Calculated properties

Calculations on Mg₃SSeTe(112̄0) in No. 156 (8.6 Å thick film) with r2SCAN yield an electron affinity of 3.1 eV.
Calculations on neutral interstitial Cd in Cd$_2$Sn$_2$SSe$_3$ in R3m (relative to the pure elements, supercell of 32 atoms) with LDA yield a formation energy of 2.2 eV.
Calculations on the (10$\bar{1}$0) surface of NiAs-type chromium antimonide in P6$_3$/mmc (t$_{film}$ = 3.5 Å) with PBEsol yield a work function of 4.7 eV.
Calculations on a free-standing 2D crystal of InGaS$_2$ in P6$_3$mc (thickness of 3 layers) with PET-MAD-S 1.6+D3(BJ) (machine-learned potential) yield a cleavage energy of 0.3 J/m2.
Calculations on WMoSi$_4$ in Cmme with PBEsol yield a volume of 13 Å³/atom.
Calculations on the (11$\bar{2}$0) surface of ScIn$_2$GaN$_4$ in R$\bar{3}$m (t$_{film}$ = 6.4 Å) with PBEsol yield a mean distance to the nearest neighbour of 2.057 Å, a distance between the film's outermost nuclei of 4.922 Å and a shortest distance between two atoms of 1.916 Å.
Calculations on the (11$\bar{2}$0) surface of Al$_5$P$_2$As$_3$ in R3m (t$_{film}$ = 7.9 Å) with PBEsol yield an ionization energy of 5.5 eV.
Calculations on a neutral Fe-on-Cu antisite (next to 2 Co, 6 Cu and 4 Fe) in Fe$_2$Co$_3$Cu$_3$ in P4mm (relative to the pure elements, supercell of 32 atoms) with r2SCAN (remark: doubtful: it includes the strain energy of another functional's geometry) yield a formation energy of -0.1 eV.
Experiment gives Cu (Fm-3m) a mean surface energy of 1.7 J/m² (solid-vapor). With PBE, we obtain for the (111) surface of copper in Fm$\bar{3}$m (t$_{film}$ = 4.2 Å) a surface energy of 1.3 J/m2.
Calculations on a free-standing 2D crystal of germanium monosulfide with PBEsol yield an electron affinity of 3.3 eV.
As measured, In (I4/mmm) has a mean surface energy of 0.674 J/m² (high temperature, near melting point). Calculations on the (111) surface of In in Im-3m (18.7 Å film) with PBE+D3(BJ) (remark: doubtful: it includes the strain energy of another functional's geometry) yield a surface energy of 0.5 J/m2.
With PBEsol, we obtain for Ga$_4$AlN$_5$ in I$\bar{4}$ a hole mass (harmonic mean over directions) of 0.432 m_e, a shear modulus (Hill average) of 109.1 GPa, a Young's modulus (Hill average) of 275.1 GPa, an elastic constant C11 of 309.4 GPa and an elastic constant C12 of 116.0 GPa.
Calculations on the (010) surface of GaAl$_2$P$_3$ in Imm2 (t$_{film}$ = 5.8 Å) with r2SCAN yield a calculated band gap of 0.9 eV.
With LDA, we obtain for Pt$_2$S$_2$SeTe in Cm a volume of 19 Å³/atom.
With PBEsol, we obtain for an Al-on-Pb substitution in PbSi$_2$N$_4$ in I$\bar{4}$2d (1-in-4 replacement) a largest spin moment on one atom of 0.030 μB.
Calculations on a free-standing 2D crystal of Hf$_2$VS$_6$ in C2/m (layer number N = 1) with PBE+D3(BJ) yield a formation energy of -1.3 eV/atom.